DFT results

Calculations on Sc2YN3 in Immm, orthorhombic with DFT (r2SCAN) yield a softest optical mode frequency at q = 0 (negative if unstable) of 161.5 cm^-1. Calculations on FeBi2ScO6 in R3, rhombohedral (+2.25% (0001) biaxial strain, out-of-plane dimension fixed) with PET-OMat-S (machine-learned potential) (remark: not the ground state) yield a softest optical mode frequency at q = 0 (negative if unstable) of 68.92 cm^-1. With DFT (LDA), we obtain for a sheet of GaSe a softest optical mode frequency at q = 0 (negative if unstable) of 57.58 cm^-1. Calculations on zinc-blende GeC in F-43m, cubic (+3.6% [111] uniaxial strain, lateral dimensions fixed) with DFT (r2SCAN) yield a softest optical mode frequency at q = 0 (negative if unstable) of 617.2 cm^-1, an orientationally averaged electronic relative permittivity εr,∞ of 7.835, an isotropically averaged refractive index n(λ → ∞) of 2.799 and a signed birefringence (nε − nω) of 0.114. Calculations on marcasite FeS2 (under biaxial strain of +2% in the (001) plane) with DFT (LDA) yield a softest optical mode frequency at q = 0 (negative if unstable) of 208.1 cm^-1. Calculations on Be in P6_3/mmc, hexagonal (under biaxial strain of +1.6% in the (0001) plane) with revPBE yield a softest optical mode frequency at q = 0 (negative if unstable) of 452.9 cm^-1. Calculations on ordered Cd0.5Hg0.5S in P-4m2, tetragonal ([110] axis strained uniaxially by -2%) with Stillinger-Weber (force field) yield a softest optical mode frequency at q = 0 (negative if unstable) of 102.4 cm^-1. With DFT (LDA), we obtain for Ge2Ga2S5 in P-3m1, trigonal a softest optical mode frequency at q = 0 (negative if unstable) of -80.16 cm^-1. With PET-MAD-S 1.6 (machine-learned potential), we obtain for CuNaS in P4/nmm, tetragonal (under biaxial strain of +3% in the (001) plane) a softest optical mode frequency at q = 0 (negative if unstable) of 73.61 cm^-1. With DFT-PBE, we obtain for Bi4AuRh in I422, tetragonal a softest optical mode frequency at q = 0 (negative if unstable) of 24.97 cm^-1. With PET-OMat-S (machine-learned potential), we obtain for Ta2HfSi6 in C222 a softest optical mode frequency at q = 0 (negative if unstable) of 92.74 cm^-1. With MACE-MPA-0 (machine-learned potential), we obtain for Ru3Fe3S8 in R-3m a softest optical mode frequency at q = 0 (negative if unstable) of -164.9 cm^-1. With DFT (LDA), we obtain for LiO in P42/mmc (on the lattice of AgO) a softest optical mode frequency at q = 0 (negative if unstable) of -127.8 cm^-1. With DFT-PBE, we obtain for ordered Cd0.5Zn0.5O in R3m, rhombohedral a softest optical mode frequency at q = 0 (negative if unstable) of 62.81 cm^-1. Calculations on WMoO6 in Amm2 (+3% uniaxial strain along [010], other dimensions held) with DFT-PBE yield a softest optical mode frequency at q = 0 (negative if unstable) of 87.05 cm^-1, an orientationally averaged electronic relative permittivity εr,∞ of 5.343 and an isotropically averaged refractive index n(λ → ∞) of 2.311. Calculations on PbGe3 in R3m with PET-OMAD-S (machine-learned potential) yield a softest optical mode frequency at q = 0 (negative if unstable) of 23.56 cm^-1.